Simulation summary

Compound  Case  Theory  Remark  Trap energy E_T − E_V for the +1/0 transition, with E_V of 4H-SiC [eV]
an O vacancy with added H and F near the interface of nitrided SiO2 on the polar faces of 4H-SiC  0.9 Å into the amorphous SiO2 from interface 1, the Si face, (0001), of 4H-SiC against nitrided SiO2  TASK  one site in one model; one charge is only metastable; the same calculation in HSE06 missed its lab check  -0.99